First-principles data

[HSE06 hybrid DFT] Ag2ZnSiSe4 (space group C2), ordered, space group C2: theoretical bandgap = 0.6 eV
[PET-OMat-S (machine-learned potential)] TiWZrC2 (space group R3m): enthalpy of formation = -0.6 eV per atom
[DFT (PBEsol)] MgPb (space group Pmma), biaxially strained by -1.5% in the (001) plane: atomic volume = 25 Å^3/atom
[GLLB-SC] kochkarite (PbBi4Te7) (space group P-3m1): electron band mass = 0.14 m_0 [observed: electron mass = 0.29 m_e (strongly degenerate n-type, plasma edge reflectivity)]
[HSE06 hybrid DFT] Ba2CaSn3O9 (space group P-3m1), in the Ba2CaTi3O9 lattice: theoretical bandgap = 4.4 eV
[DFT (PBE)] Co6GeSi2 (space group P-62m): average DOS within approximately ±0.2 eV of the Fermi level = 0.872 states/eV per atom, spin polarisation near the Fermi level = -52.76 %, largest local spin magnetic moment μ_spin = 1.175 Bohr magnetons
[DFT (PBEsol)] GaAlAsSb (space group Pmm2), in the GaAlPSb lattice: theoretical E_g^dir = 0.387 eV
[DFT (PBE)] Sc2BN3 (space group P6_3mc): orientationally averaged effective hole mass (harmonic average) = 2.895 m_0
[EAM (force field)] CuNi (space group P-6m2): atomic volume = 12 Å^3/atom
[r2SCAN meta-GGA] TiSn2S3Se3, free-standing 2D crystal, uniaxial strain of -1% parallel to the shortest primitive vector (remark: doubtful): ionization energy = 6.3 eV
[DFT (PBEsol)] TiTe2, free-standing 2D crystal, ε_biax = +1.2% in plane: average DOS within approximately ±0.2 eV of the Fermi level = 0.467 states/eV per atom
[r2SCAN meta-GGA] GePb7 (space group P-43m): average DOS within approximately ±0.2 eV of the Fermi level = 0.246 states/eV per atom
[PET-OMAD-S (machine-learned potential)] LiBe2SiGe (space group P4/nmm): minimum optical phonon frequency ω_min at the Γ point (imaginary modes negative) = 86.97 cm^-1
[DFT (PBEsol)] Pb2GeSn (space group P3m1): average DOS within approximately ±0.2 eV of the Fermi level = 0.577 states/eV per atom
[r2SCAN+D3(BJ)] Be4I5Br3 (space group P1), P = 1 GPa (remark: doubtful): orientationally averaged effective hole mass (harmonic average) = 2.166 m_0
[DFT (PBEsol)] Cd2HfTiO6 (space group R3), +1% biaxial strain in the (0001) plane: theoretical bandgap = 2.3 eV
[DFT (PBEsol)] In8PAs7 (space group I-42m): atomic volume = 28 Å^3/atom
[PET-MAD-S 1.6 (machine-learned potential)] Cd5STe4 (space group R3m): atomic volume = 33 Å^3/atom
[DFT (PBEsol)] Cd2SeTe (space group R3m): atomic volume = 32 Å^3/atom
[HSE06@PBE] WO2 (space group R3m): theoretical E_g^dir = 2.241 eV
[MACE-MPA-0 (machine-learned potential)] cubic SrF2 (space group Fm-3m), +0.5% biaxial strain in the (001) plane: total energy per atom referenced to zero strain = 0.350 meV atom⁻¹, mean in-plane stress σ_∥ (positive = tensile) = 0.655 GPa
[rev-vdW-DF2] rocksalt BN: theoretical bandgap = 1.2 eV [observed: BN (phase not stated): band gap = 6.4 eV (300 K, indirect)]
[DFT-LDA] AgInSe2 (space group P4/mmm), in the AgBiSe2 lattice: average DOS within approximately ±0.2 eV of the Fermi level = 0.435 states/eV per atom
[DFT (PBEsol)] Hf4Ti2C3N3 (space group Pm): average DOS within approximately ±0.4 eV of the Fermi level = 0.270 states/eV per atom